DFT results

TiSi2 [Fddd], Fe migration by the vacancy mechanism, on Ti's site, paired with a vacancy of Ti, axes a < b < c by optB86b-vdW on r2SCAN geometries (remark: not checked against measurements; an upper bound; a lower path may be missing; activation energies built on it missed their lab check) → migration barrier Em (∥ [1-10]) 3.73 eV, upper estimate of the hopping barrier for two-dimensional migration within the (001) plane 3.98 eV, upper-bound activation energy for migration in three dimensions 4.03 eV, highest saddle-point energy for solute jumps, relative to the most stable solute–vacancy pair 3.57 eV
Ni vacancy at the Si-terminated NiSi(011) surface (MnP structure), ideal cut, lowest-energy termination by DFT-r2SCAN (remark: this method missed its lab check on pure metals' adatoms; a lower path may exist; may not be converged with the cell's size) → migration energy perpendicular to [100] 1.14 eV, total activation energy of diffusion (E_form + E_mig), direction perpendicular to [100], stoichiometric crystal at 300 °C 1.91 eV